First-principles data

trigonal BaSrIn₂P₂ (P3̄m1, no. 164) was studied in MACE-MPA-0 (machine-learned potential), where its bulk modulus B0 equals 38 GPa.
Within r²SCAN, orthorhombic Zr₃Pt (Cmcm, no. 63) is found to have a Debye characteristic temperature from elastic data of 237.9 K.
Within PET-OMat-S (machine-learned potential), AuAgGe4P4 (P2/c) is found to have a cell volume per atom of 20 Å³/atom.
Within HSE06, tetragonal HgFeRh₄Al₂ (P4/mmm, no. 123) (remark: without LO-TO splitting) is found to have a highest-frequency Γ mode without LO–TO splitting of 330 cm-1.